Calculated properties

Q: What does DFT-r2SCAN give for Sr(Mg)^{0} (5-fold site) in tetragonal Ga1 Mg3 Sn4 Sr2 in P-4m2, #115 (simulation box of 30 atoms)?
A: The density of states within about 0.4 eV of the Fermi energy is 0.242 states/eV per atom.

Q: What does optB88-vdW give for the (110) surface of Sr3CaZn2 in P4/mmm (5.5 Å film)?
A: The vacuum work function is 1.26 eV.

Task: estimate the MS0 result for Zn(Li) (6-fold site) in rhombohedral Co1 F6 Li2 Mg1 in R3, #146 (1 of 8 replaced).
Answer: total spin magnetic moment of the cell 11 μ_B and largest on-site spin moment 2.685 μ_B

Task: estimate the DFT-HSE06 result for In substituting for Pb (site 2 of 3) in MgPb3SnS5 in Cm (1 in 9).
Answer: calculated largest energy gap near the Fermi level 0.444 eV and calculated HOMO-LUMO energy gap ΔE_HL 0.000 eV

Task: estimate the HSE12s result for tetragonal Hf1 Sc2 Zn6 Zr3 in I4mm, #107.
Answer: average volume per atom 18.6 A^3/atom

Task: estimate the PBEsol+DMFT result for triclinic Ni2 Se1 Te2 in P-1, #2.
Answer: max. long-lived d moment (PM state) 0.078 μ_B, maximum equal-time d-shell moment 1.029 μ_B and quasi-particle mass in units of the bare band mass 1.215

Q: What does SOGGA give for hexagonal Hf1 Ni6 Si6 in P6/mmm, #191?
A: The density of states within about 0.4 eV of the Fermi energy is 0.538 states/eV per atom.

Task: estimate the DFT-r2SCAN result for hexagonal Au1 In1(10-10) in P63/mmc, #194 (7.4-Å-thick slab).
Answer: surface energy σ 0.67 J/m2